Crystal; Symmetry; System; Functional; Remark; Result
reaction of Si(NHSiH₃)₃-NH₂ (Si3N4 cluster model) with two HF in water to break the Si–N bond; -; explicit solvation by 3 extra waters, 1 molar etchant in preassociated form, associative channel; PBE0-D3(BJ)/SMD//B3LYP-D4; "this method missed its lab check; ωB97M-V's Si-N barriers are far below those from measured etch rates"; "maximum Gibbs energy rise from the reactants or any minimum to a later transition state at 25 °C 35.5 kJ/mol; log10 of the per-bond transition state theory rate in s⁻¹ at 25 °C with 1 M preformed etchant complex 6.6"
a-Ga-Zn-O (cation ratio Ga:Zn = 1:2); -; "O atom (bonded to 2 Ga and 1 Zn; 2.55 Å from the defect) at interstitial H (charge -1; as H on metal; nearest metals Ga at 1.6 Å, Zn at 1.8 Å, Zn at 2.8 Å, Ga at 2.9 Å and Ga at 2.9 Å)"; r2SCAN; "not checked against measurements; a learned potential made the glass; usually not the lowest form at this charge; without the cell's charged background, about 0.2 eV higher per unit of positive charge; with the core hole its sign may differ"; "O 1s binding energy shift in the initial-state approximation, relative to the O mean in the pristine film -0.16 eV; O 1s binding energy shift in the initial-state approximation, relative to the same atom without the defect -0.25 eV"
unsupported (100) nanosheet comprising 6 cationic layers of antipolar Pbca-Hf₀.₅Zr₀.₅O₂; -; planes indexed in a 10.0 × 5.2 × 5.1 Å lattice, alternating hafnium and zirconium planes, 2 F replacing oxygen at each of 1 site(s) per 27 Å² per face; r2SCAN+rVV10; not checked against measurements; "out-of-plane distance between metal-ion layers 1 and 2, numbered from each free surface and averaged over the two 2.329 Å; out-of-plane distance between metal-ion layers 2 and 3, numbered from each free surface and averaged over the two 2.700 Å; out-of-plane distance between metal-ion layers 3 and 4, numbered from each free surface and averaged over the two 2.312 Å"
amorphous SiO2 with 4.1 OH per nm²; -; 1,2-ethanedithiol adsorbed, 1.45 nm² cell; transition-state theory on rev-vdW-DF2//r2SCAN+rVV10; "not checked against measurements; one patch of a glass that a learned potential made; the slab has a lower form"; "Arrhenius activation energy of molecular desorption at 250 °C 0.78 eV; log10 of the molecular desorption rate constant in s⁻¹ at 150 °C 7.3; log10 of the molecular desorption rate constant in s⁻¹ at 250 °C 9.1; log10 of the molecular desorption rate constant in s⁻¹ at 350 °C 10.2; log10 of the molecular desorption rate constant in s⁻¹ at 450 °C 11.1"
HCl surface species on a RuAl(100) slab with aluminum termination; -; -; detailed balance with unit sticking on RPBE//rev-vdW-DF2; the same calculation in rev-vdW-DF2 missed its lab check on binding energies; "log10 of the thermal desorption rate constant k_des in s⁻¹ at 200 °C 13.8; log10 of the thermal desorption rate constant k_des in s⁻¹ at 300 °C 13.8; log10 of the thermal desorption rate constant k_des in s⁻¹ at 400 °C 13.8"
reaction H2* → 2 H* on Ru(0001) precovered with 1.3 PhEt per nm²; -; 1.59 nm² cell, PhEt: ethylbenzene; optB88-vdW//rev-vdW-DF2; the same calculation in rev-vdW-DF2 missed its lab check on clean surfaces' barriers; "Ea from the adsorbed reactant 0.08 eV; reverse activation barrier from the separately adsorbed products 0.73 eV; ETS relative to the gas-phase reactant -0.33 eV"
aqueous cleavage of the Si-O bond of Si(OSi(OH)3)2F-OSi(OH)3 (a cluster model of SiO2) by OH⁻; -; associative attack at 1 molar etchant, with 3 more water molecules included explicitly; LC-ωPBE-D3(BJ)/SMD//B3LYP-D4; this method missed its lab check; "maximum Gibbs energy rise from the reactants or any minimum to a later transition state at 25 °C 54.2 kJ/mol; decadic logarithm of the Eyring–Polanyi rate per bond in s⁻¹ at 25 °C with etchant at 1 mol dm⁻³ 3.3"
RuB2; Pmmn; r2SCAN structure, axes a < c < b; HSE06 + Boltzmann transport with a constant mean free path; not checked against measurements; "transverse ordinary magnetoresistance Δρ/ρ0 (three-axis mean, B × mean free path = 100 T·nm) 0.42 %; transverse ordinary magnetoresistance Δρ/ρ0 (three-axis mean, B × mean free path = 1000 T·nm) 22 %; orbital LMR at B × MFP = 100 T nm (mean of three axes) 0.066 %; orbital LMR at B × MFP = 1000 T nm (mean of three axes) 2.1 %"
gas-phase reaction Ti(MeCp)(OMe)3 → Ti(MeCp)(OMe)2 + OMe; -; -; r2SCAN-D4//PBE0-D3(BJ); not checked against measurements; bond dissociation enthalpy at 298 K 358.0 kJ/mol
formation of [Sc(NO₃)(H₂O)₅]²⁺ and 2 H₂O from [Sc(H₂O)₇]³⁺ and NO₃⁻ in aqueous solution; -; ligand, in any protonation state: nitrate; PBE0-D3(BJ)/SMD//B3LYP-D4 with 12 explicit outer waters; "the same calculation in ωB97M-V/SMD missed its lab check; the method's mean absolute error on like measurements is 2.2 log units; a species may have a lower form"; log10 of the stability constant at 25 °C 4.7
a-Al₂O₃ (7.2 OH/nm²); -; "reaction [C6H4N3]* + Mo(CO)6 → [C6H4N3]Mo(CO)5* + CO at a full inhibitor layer of benzotriazole (bound by benzotriazole + OH* → C6H4N3* + H2O; 3.6 per nm²), less one molecule per cell,, 1.11 nm² supercell, gas pressure 10 Pa"; transition-state theory on rev-vdW-DF2//r2SCAN+rVV10; "not checked against measurements; an unconfirmed saddle; one patch of a glass that a learned potential made; the slab has a lower form; with estimated vibrations"; "log10 of net reaction events per site per second at 150 °C, disregarding competing reactions -11.5; log10 of net reaction events per site per second at 250 °C, disregarding competing reactions -9.3; log10 of net reaction events per site per second at 350 °C, disregarding competing reactions -7.8"
reaction TiCpCl* → Ti(Cp)* + Cl* on N/Ti-terminated TiN(100); -; -; optB88-vdW//rev-vdW-DF2; this method puts whole depositions too far uphill; reaction energy relative to isolated adsorbed species, without coadsorbate interactions 1.24 eV
Ni-substituting Mg at the [001] symmetric tilt Σ5 (310) grain boundary in CsCl-type NiAl; -; replacing nickel 1.2 Å from the grain-boundary plane, one solute atom for every 0.78 nm²; r2SCAN; not checked against measurements; impurity segregation energy with respect to a substitutional lattice site in bulk NiAl (negative if bound) -1.13 eV
bare Mo(110); -; ordered monolayer of the carboxylic acid C13H26O2 (R-COOH → RCOO* + ½ H2, R = dodecyl), 4.77 molecules per nm², 1 per cell; r2SCAN+rVV10 on rev-vdW-DF2 geometries; "not checked against measurements; a carboxylate has bent over, and binds through its carbon too"; reaction energy per molecule relative to the uncoated surface and gas-phase molecules (negative = favorable) -3.42 eV
adsorbate-free Cu (111) facet; -; C atom (bonded to 2 H, C and I) of intact adsorbed EtI, surface coverage 1.14 nm⁻²; r2SCAN ΔSCF on r2SCAN+rVV10 geometries; its lab check passed, but had no case like this; BE(C 1s) relative to the Fermi edge with single-line experimental calibration 284.34 eV
CH₃CH(CH₃)NCHC* → CH₃C(CH₃)NCHC* + H* on the Si-terminated NiSi₂(111) surface; -; -; rev-vdW-DF2; not checked against measurements; reaction energy relative to isolated adsorbed species, without coadsorbate interactions 0.86 eV
an isolated pair of neutral Y and Pd atoms; -; lowest electronic state found; scalar-relativistic r2SCAN; -; "relative energy E_rel of the second-lowest vs. the lowest electronic configuration found at 0.7 Å 0.60 eV; relative energy E_rel of the second-lowest vs. the lowest electronic configuration found at 0.8 Å 0.37 eV; relative energy E_rel of the second-lowest vs. the lowest electronic configuration found at 0.9 Å 0.50 eV; relative energy E_rel of the second-lowest vs. the lowest electronic configuration found at 1 Å 0.49 eV; relative energy E_rel of the second-lowest vs. the lowest electronic configuration found at 1.1 Å 0.42 eV; relative energy E_rel of the second-lowest vs. the lowest electronic configuration found at 1.2 Å 0.29 eV"
Si-I; -; pair made of interstitial F and a substitutional N atom, charge state 0, C1 symmetry, close to Cs; r2SCAN; -; "length of the F–Si bond at the defect center in a supercell of 64 lattice sites with single-k-point sampling 1.616 Å; mean bond length d_N–Si from the defect N to its 3 nearest Si atoms (64-atom host supercell, 1×1×1 k-mesh) 1.834 Å; net spin magnetic moment 0 μ_B"
macedonite (PbTiO₃); -; Ru-for-Ti substitution, under the most favourable growth conditions for the dopant, Δμ_Ru = 0 eV and Δμ_Ti = -6.58 eV relative to the elemental phases; r2SCAN with HSE06 band edges; not checked against measurements; "ΔEf(q = +2) with the Fermi energy at the VBM -0.54 eV; ΔEf(q = +1) with the Fermi energy at the VBM -0.48 eV; ΔEf(q = 0) with the Fermi energy at the VBM 0.85 eV; ΔEf(q = -1) with the Fermi energy at the VBM 2.82 eV; ΔEf(q = -2) with the Fermi energy at the VBM 5.01 eV; ΔEf(q = -3) with the Fermi energy at the VBM 9.01 eV"
diamond-cubic Ge; Fd-3m; Ga on Ge's site, charge -1, no free-carrier scattering, 1e20 defects/cm³; r2SCAN + T-matrix and Boltzmann transport; this method missed its lab check on dopants that give free carriers; "lattice thermal conductivity (LTC) at T = 200 K 87.6 W/(m·K); lattice thermal conductivity (LTC) at T = 400 K 42.1 W/(m·K); lattice thermal conductivity (LTC) at T = 600 K 27.2 W/(m·K)"
CoSi₂; Fm3̄m, cubic; free-standing (111) nanofilm (thickness 1.23 nm), 12-atomic-layer slab, both surfaces Si-terminated, unrelaxed spacing of 0.77 Å to the subsurface Co layer, ordered Cl adlayer (8.2 atoms/nm²) on the top surface, T = 300 K, transport along [101̄]; r2SCAN; not checked against measurements; "G_ball/W (ΔEF = -0.2 eV) 12.4 G₀/nm; G_ball/W (ΔEF = -0.1 eV) 12.1 G₀/nm; G_ball/W (ΔEF = +0.1 eV) 9.82 G₀/nm; G_ball/W (ΔEF = +0.2 eV) 8.64 G₀/nm"
Si vacancy near the SiO₂/Si₀.₇₅Ge₀.₂₅(001) interface (Si₀.₇₅Ge₀.₂₅ strained to Si); -; d_int = 0.6 Å in Si₀.₇₅Ge₀.₂₅ (interface #2), 1NN shell: 2 O, 2 Si; r2SCAN; "one site in one model; one charge is only metastable; includes a wider rearrangement of the stack; not converged with the cell's size; the same calculation in HSE06 missed its lab check"; "thermodynamic charge transition level ε(+1/0) referenced to the Si₀.₇₅Ge₀.₂₅ valence band maximum -0.26 eV; thermodynamic charge transition level ε(0/-1) referenced to the Si₀.₇₅Ge₀.₂₅ valence band maximum 1.29 eV; thermodynamic charge transition level ε(0/-2) referenced to the Si₀.₇₅Ge₀.₂₅ valence band maximum 0.88 eV"
amorphous InGaZnO4 (cooled at 270 K/ps); -; "O atom (bonded to 2 Ga and 1 Zn; 3.45 Å from the defect) at an O vacancy holding one H (charge +1; as H on metal; the missing O was bonded to 2 In, 1 Ga and 1 Zn; nearest metals Ga at 1.8 Å, In at 2.2 Å, In at 2.3 Å, Zn at 2.4 Å and In at 3.6 Å)"; HSE06 on r2SCAN geometries; "such values missed their lab check; a learned potential made the glass"; electric quadrupole coupling constant C_Q of the O-17 nucleus 5.42 MHz
gas-phase dissociation TaCl2(OEt) → TaCl(OEt) + Cl; -; -; CCSD(T)//ωB97X-D3(BJ); "not checked against measurements; a ground state's spin is unsure"; bond strength (BDE, 0 K) 4.74 eV